Simulation summary

r2SCAN meta-GGA gives an O atom (bonded to 1 Ga and 2 Zn; 3.84 Å from the defect) at interstitial H (charge -1; as a hydroxyl; nearest metals Zn at 2.4 Å, Zn at 2.4 Å, Zn at 2.5 Å, Zn at 2.5 Å and Ga at 2.6 Å) in amorphous InGaZnO4 of low density (4.75 g/cm³) (remark: not checked against measurements; a learned potential made the glass; it may ionize in a larger cell; metals trap two of the electrons, and in HSE06 such forms are almost never as stable as charge +1; without the cell's charged background, about 0.2 eV higher per unit of positive charge; with the core hole its sign may differ) an O 1s BE shift (initial state only) vs. mean O BE of the defect-free film of 0.60 eV and an O 1s binding energy shift without final-state effects, relative to the same atom in the absence of the defect of 0.02 eV.